| formula | symmetry | case | functional | result |
|---|---|---|---|---|
| Bi2ZnZr6 | P-62m, no. 189 | - | isotropic Eliashberg theory in PBEsol | isotropic Eliashberg Tc 0.0 K |
| Al2Cu2S3Se | C2, no. 5 | - | DFT (r2SCAN) | κL along the highest-κ direction at room temperature (r2SCAN, BTE) 6.30 W/m·K |
| ordered ZnTe0.75Se0.25 | R3m, no. 160 | - | DFT (r2SCAN) | volume 27.1 Å3/atom |
| MnPd7 | Fm-3m, no. 225 | - | DFT (r2SCAN) | shear modulus G 57 GPa; E 155 GPa |
| YMoB4 | Pbam | - | Meep, on r2SCAN+rVV10 with the gap of HSE06 | zone efficiency of a planar lens at 365 nm 14 % |
| B2 RhAl | Pm-3m | - | DFT (PBEsol) | ρph(300 K) along the most conductive axis 4.41 uOhm cm; ratio of the resistivity along the least conductive direction to that along the most conductive 1.00; ρph(77 K) from Ziman's resistivity formula 0.52 uOhm cm; temperature coefficient of the phonon-limited resistivity at room temperature 0.389 % per K; electron mean free time in the Drude model at room temperature 45.8 fs; PBEsol plasma energy 4.92 eV |
| knebelite (FeMnO4Si) | - | temperature: 300 | Boltzmann equation in r2SCAN+U | mean relative phonon linewidth at room temperature (r2SCAN+U) 3.5 %; coherence fraction κC/κL at room temperature (r2SCAN+U, BTE) 15.29 % |
| Mg3NaO4Rb | Cm, no. 8 | - | DFT (r2SCAN) | shear modulus G 44 GPa; E 113 GPa |